DFT results

Within r2SCAN, Zr$_{2}$PTe (space group R3m, No. 160) is found to have an elongation of the equilibrium crystal shape of 1, a flatness of the equilibrium crystal shape of 1.254, an area fraction of the dominant facet family in the Wulff shape of 88 %, an area-averaged γ of the equilibrium crystal shape (ECS) of 0.79 J/m2, an energy of formation of a 5 nm nanocrystal of -1.145 eV per atom and an equilibrium crystal shape (ECS) sphericity Ψ of 0.83.
Within r2SCAN, AlB2-type ZrB$_{2}$ is found to have an elongation of the equilibrium crystal shape of 1, a flatness of the equilibrium crystal shape of 1, an area-averaged γ of the equilibrium crystal shape (ECS) of 3.076 J/m2, an energy of formation of a 5 nm nanocrystal of -0.811 eV per atom and an equilibrium crystal shape (ECS) sphericity Ψ of 0.94.